Computed values

α-cristobalite SiO2(101) with 4.9 single silanols per nm², etch step (*O)SiF2(CH3) + HCl(g) → *OH + SiClF2(CH3)(g) (HCl breaking the last Si-O back bond), 1.63 nm² cell | HSE06-D3(BJ)//r2SCAN+rVV10 with a CCSD(T) cluster correction (remark: not checked against measurements) | adsorption energy before reaction (negative if bound): -0.34 eV | reaction energy (from the separated reactants to the separated products): 0.62 eV | reaction energy (from the separated reactants to the adsorbed products, before desorption): 0.25 eV | desorption energy of the gaseous product: 0.37 eV
Nb2N (P-31m), Ge on N's site, the lowest of the inequivalent sites, rich limits set by the pure elements or spontaneous vacancies, ignoring other compounds | optB86b-vdW on r2SCAN geometries (remark: not checked against measurements) | solution energy (Nb-rich, Ge from bulk Ge): 2.45 eV | solution energy (N-rich, Ge from bulk Ge): 5.60 eV
germanium monovacancy near the interface of HfO₂ with the (001) face of germanium, at a depth of 1.8 Å in the Ge from interface 1, between its upper (001) surface and HfO₂, site bound to 4 Ge | HSE (remark: one site in one model; one charge is only metastable; includes a wider rearrangement of the stack; not converged with the cell's size; this method missed its lab check; includes rebonding) | vertical level above valence band of Ge (charge 0 to +1): -0.26 eV | relaxation energy after the vertical transition (charge 0 to +1): 2.27 eV | mass-weighted displacement ΔQ between the charge states (+1/0): 40.7 amu^½ Å
Zr-doped Cu(110) (one substitutional Zr in the topmost layer) | RPBE on rescaled rev-vdW-DF2 geometries (remark: the same calculation in rev-vdW-DF2 missed its lab check on pure metals) | substitution energy (Zr taken from solid Zr, Cu returned to solid Cu): 0.52 eV | segregation energy (from the like site 3.7 Å deep, negative if this site is favored): 0.09 eV
Ge (Fd-3m), substitutional Ti on the Ge site at the 30° Shockley partial dislocation, Burgers vector 1/6⟨112⟩, line along ⟨110⟩, glide plane (111), core structure: glide set, with its core atoms paired along the line, one defect per 16.1 Å of line | r²SCAN | distance from Ti to its nearest atom (at the core, charge 0): 2.49 Å | Löwdin charge of Ti (at the core, charge 0): 0.78 e | distance of its best site from the core's centre (charge 0): 1.5 Å | excess Voronoi volume of its best site in the clean core (charge 0): 1.7 %
added Co atom in a-ZrO₂, cell average, taking the minimum-energy configuration from each cell | PBEsol on r2SCAN geometries (remark: not checked against measurements; a learned potential made the glass) | transition level above valence band (+3/+2): 1.11 eV | transition level above valence band (+2/+1): 2.26 eV
a single Ru adatom on monolayer h-BN under 1.5% of biaxial tension | rev-vdW-DF2 (remark: the same calculation in r2SCAN+rVV10 missed its lab check on metal adatoms) | adsorption energy from the free atom (negative if bound): -1.322 eV
amorphous multicomponent oxide with In, Ga and Zn cations in a mole ratio of 3:2:1, O atom (bonded to 1 In and 2 Ga; 2.69 Å from the defect) at interstitial H (charge +1; as a hydroxyl; nearest metals Ga at 2.3 Å, Zn at 2.5 Å, Ga at 2.7 Å, In at 2.7 Å and Ga at 3.0 Å) | HSE06 on r2SCAN geometries (remark: such values missed their lab check; a learned potential made the glass) | quadrupole coupling C_Q of ¹⁷O: 5.95 MHz
SrF₂ (111), ligand transfer F* + Hacac → acac* + HF, which hands acac to a top Sr atom (originally bonded to 7 F), in-plane supercell area: 1.29 nm2 | RPBE//r2SCAN+rVV10 (remark: not checked against measurements) | adsorption energy before reaction (negative if bound): 0.10 eV | reaction energy (from the separated reactants to the separated products): 1.18 eV | reaction energy (from the separated reactants to the adsorbed products, before desorption): 0.98 eV | desorption energy of the gaseous product: 0.19 eV
C-type Y₂O₃, Va_O–Si_Y complex, charge -3, on the Y site with 6 O at 2.25 to 2.33 Å, atom: Si with 1 O at 1.77 Å and 4 Y at 2.82 to 2.99 Å, part of the defect | r²SCAN | Bader charge of Si (ground state): -0.74 e
alpha-Al₂O₃ (R-3c), Mo_Al, charge +2, spin 1/2, about C1 symmetry, nucleus: Al with 6 O at 1.84 to 1.96 Å, 3.32 Å from the atom with the most spin | HSE (remark: the isotropic part lacks core polarization) | isotropic ²⁷Al hyperfine coupling a: 15.5 MHz | axial ²⁷Al hyperfine coupling b (A∥ = a + 2b): 1.56 MHz
HfZrO₄ (Pc), Oᵢ–Ta_Hf complex, polar orthorhombic phase, Hf and Zr in alternate (001) planes, charge -2, spin 1/2, about C1 symmetry, nucleus: O with 1 Ta at 2.00 Å, 1 Zr at 2.10 Å, 2 Hf at 2.13 to 2.76 Å and 1 O at 2.27 Å, part of the defect, 2.0 Å from the atom with the most spin | DD-PBE0 on HSE06 geometries | isotropic ¹⁷O hyperfine coupling a: 1.02 MHz | axial ¹⁷O hyperfine coupling b (A∥ = a + 2b): -3.68 MHz | quadrupole coupling eQVzz/h of ¹⁷O: -1.94 MHz | net spin on the atom (in its Voronoi cell): 0.029 electrons
an O vacancy near the interface of monoclinic ZrO2(001) on amorphous SiO2, 0.5 Å into the monoclinic ZrO2 from interface 2, at a site bonded to 1 Si + 2 Zr | HISS (remark: one site in one model; a metastable level in HSE06; the same calculation in HSE06 missed its lab check) | transition level above valence band of monoclinic ZrO2 (+1/0): 4.11 eV
InGaZnO₄ quenched into the amorphous state at 270 K ps⁻¹, nearest metal to an H on metal at an O vacancy holding one H (charge -1; with two electrons trapped on metals) | LAK ΔSCF on r2SCAN geometries (remark: not checked against measurements; a learned potential made the glass; most sites may ionize in a larger cell; most sites include a lasting rearrangement of the glass; most sites are probably less stable than at charge +1) | scatter (1σ) of the core-level Zn 2p binding-energy shift (over 9 sites where that is Zn): 0.20 eV
hydroxylated monoclinic ZrO₂(001) surface (7.5 bridging OH/nm²), Hf atom (in C6H18HfN3; bonded to 3 N, and to 3 O of the surface) of the adsorbed product of the step O-H* + Hf(NMe2)4 → O-Hf(NMe2)3* + HNMe2, areal coverage of 0.93 per square nanometer | r2SCAN ΔSCF on r2SCAN+rVV10 geometries (remark: not checked against measurements; the product may have lower forms; less sure for a transition metal in a compound) | core-level Hf 4f7/2 binding-energy shift (relative to Hf bonded to 4 N in gaseous Hf(NMe2)4): 0.22 eV | initial-state part of the Hf 4f7/2 shift (relative to Hf bonded to 4 N in gaseous Hf(NMe2)4): 1.12 eV | final-state (screening) part of the Hf 4f7/2 shift (relative to Hf bonded to 4 N in gaseous Hf(NMe2)4): -0.90 eV
O vacancy near the interface of monoclinic HfO₂(001) on amorphous SiO₂, 6.0 Å into the amorphous SiO2 from interface 1, total charge 0, reaction: Si-Si + HCl → Si-Cl + H-Si | r²SCAN (remark: one path at one site in one model; the reactants have a lower arrangement; not checked against measurements) | energy of the initial state relative to the neutral site alone and HCl in the gas: 0.23 eV
Re diffusion along the bcc Mo Σ3[1-10](112) STGB | RPBE (remark: the same calculation in r2SCAN missed its lab check) | energy of the substitutional Re above the most stable state of Re there: 0.00 eV | energy of the pair of substitutional Re and a vacancy on Mo sites above the most stable state of Re there: 2.38 eV
a shorted capacitor of polar (Pca21) HfO2 (001) between W(110) electrodes, 8 cation planes thick, bcc W strained to fit the film, abrupt single-domain model, polarization counted from cubic fluorite, with 1/2 N added for each outermost cation at its top interface, polarized away from the top interface | RPBE on r2SCAN+rVV10 geometries (remark: not checked against measurements; includes any change in the interface's reconstruction) | energy change from the stoichiometric interface (relative to N2 at 0 K, uncorrected): -1.51 eV per N added
thermal ALD of CuAl on Al/Cu-terminated η2-CuAl(001) (axes b < c < a) from Cu(P(CH3)3)Cp, then Al(C2H5)3, doses: 10 Pa for 2 s then 100 Pa for 10 s, with 5 s purges | a mean-field microkinetic model on r2SCAN+rVV10//rev-vdW-DF2 (worse than guessing on published processes) (remark: this model missed its lab check; the precursor already loosens a ligand as it lands; the model has no sink for the precursor's carbon, so any that stays limits growth; the cycles deposit an excess of the co-reactant's metal, off the film's composition, with solid C favoured; the amount may depend on the film's assumed reach; the co-reactant alone keeps depositing its own metal) | net Al growth per cycle (400 °C): 6900 atoms/nm² | net Cu growth per cycle (400 °C): 25 atoms/nm²
hydroxylated hexagonal La2O3(0001), with 10.0 OH per nm², band of the bend of OH bonded to two La and Mo (mixed with the Mo-O stretch of O bonded to La and Mo; the higher in wavenumber of 2 such; one mode per cell) at the reacting site after the step O-H* + MoO2Cl2 → O-MoO2Cl* + HCl, 1.2 nm² cell | r2SCAN+rVV10 (remark: not checked against measurements; one of several forms of this termination; the product may have lower forms) | infrared intensity (per cell, field normal to the surface): 12 km/mol
pristine (111) facet of Ni, ordered monolayer of the carboxylic acid C12H25NO2 (R-COOH → RCOO* + ½ H2, R = 11-aminoundecyl), Γ = 5.5 molecules nm⁻², 2/cell | rev-vdW-DF2 (remark: not checked against measurements) | reaction energy per molecule (from the uncoated surface and the gas, negative if favourable): -1.78 eV | reaction energy per area (from the uncoated surface and the gas, negative if favourable): -9.8 eV/nm² | work function of the uncoated surface: 5.37 eV
unfunctionalized TiC(100), ordered monolayer of the thiol C10H5F17S (R-SH → RS* + ½ H2, R = 1H,1H,2H,2H-perfluorodecyl) | r2SCAN+rVV10 on rev-vdW-DF2 geometries (remark: not checked against measurements; a small difference, which magnifies errors) | reaction energy per added molecule (on going from 2.68 to 3.06 per nm², negative if favourable): -0.7 eV | reaction energy per added molecule (on going from 3.06 to 3.57 per nm², negative if favourable): -1.6 eV
pre-reactive complex for the protonolysis reaction Hf(CH₃O)(NH₂)₃ + NH₃ → Hf(NH₂)₄ + CH₃OH in the gas phase, S = 0 | PBE0-D3(BJ)//ωB97X-D3(BJ) (remark: not checked against measurements) | enthalpy at 298 K relative to the separated reactants: -49.3 kJ/mol
transition state 3 for aqueous-phase rupture of the Si–N bond by HF₂⁻ in a Si(NHSiH₃)(OH)₂-NHSiH₃ cluster representing silicon nitride, 3 further explicit waters, etchant at 1 mol/L, associative path; at this point: Si-N breaks | B3LYP-D4/C-PCM | Si-N distance (bond to the leaving group): 2.547 Å | magnitude of the imaginary frequency: 113 cm-1